Calculated properties

formula & space group & case & functional & remark & surface energy [J/m2] \\
\hline
tetragonal Ta$_{2}$Co(110) surface & I4/mcm & no spin & r²SCAN & - & 3.01 \\
rhombohedral Ba$_{2}$CaB$_{6}$O$_{12}$(01$\bar{1}$5) surface & R$\bar{3}$ & - & r²SCAN+rVV10 & - & 0.58 \\
tetragonal CaPdH$_{2}$(101) surface & P4/mmm & another cut & r²SCAN & - & 0.74 \\
hexagonal Ti$_{2}$InB$_{2}$(0001) surface & P$\bar{6}$m2 & - & r²SCAN & - & 1.83 \\
hexagonal ZrBeSi(10$\bar{1}$1) surface & P6$_{3}$/mmc & - & r²SCAN+rVV10 & - & 2.57 \\
rhombohedral ScB$_{6}$S$_{4}$(10$\bar{1}$1) surface & R$\bar{3}$ & - & r²SCAN & - & 0.70 \\
orthorhombic yttrium trichloride(011) surface & Cmcm & - & r²SCAN+D4 & - & 0.21 \\
rhombohedral TaReO$_{6}$(01$\bar{1}$2) surface & R3 & - & r²SCAN+rVV10 & may be polar & 1.06 \\
monoclinic BaBeSe$_{2}$(010) surface & C2/c & - & r²SCAN+rVV10 & - & 0.39 \\
hexagonal La$_{3}$Ni$_{2}$IrAl$_{3}$(21$\bar{3}$0) surface & P$\bar{6}$2m & no spin & r²SCAN & - & 1.22 \\
hexagonal La$_{2}$Os$_{2}$Cl(0001) surface & P$\bar{6}$m2 & - & r²SCAN & - & 0.15 \\
A15 Mo$_{3}$Be(210) surface & - & - & r²SCAN & - & 2.92 \\
orthorhombic DyThAsS$_{2}$(100) surface & Pnma & - & r²SCAN & - & 0.56 \\
Zr2Ir & I4/mcm & (211) surface & GGA-PBE & - & 1.75 \\
tetragonal LuAu$_{4}$(110) surface & I4/m & - & r²SCAN+rVV10 & - & 1.55 \\
RbSiN2H & Cmce & (010) surface plane & r²SCAN+rVV10 & - & 0.26 \\
cubic La$_{2}$ScMg(100) surface & Fm$\bar{3}$m & - & GGA-PBE & - & 0.90 \\
cubic Th$_{7}$Se$_{8}$(100) surface & Fm$\bar{3}$m & - & r²SCAN+rVV10 & - & 0.90 \\
tetragonal niobium monoarsenide(103) surface & I4$_{1}$md & - & r²SCAN & - & 1.96 \\
HfZr2 & C2/m & (201) surface & r²SCAN & - & 1.88 \\
hexagonal SrTh$_{2}$Au$_{2}$Si$_{4}$(0001) surface & P$\bar{6}$m2 & another cut & GGA-PBE & - & 1.09 \\
hexagonal LaHSe(10$\bar{1}$3) surface & P6$_{3}$/mmc & - & r²SCAN+rVV10 & - & 1.11 \\
ScPd3B & Pm-3m & (100) surface & r²SCAN+rVV10 & - & 1.41 \\
tetragonal germanium disulphide(101) surface & I$\bar{4}$2d & - & r²SCAN+rVV10 & - & 0.69 \\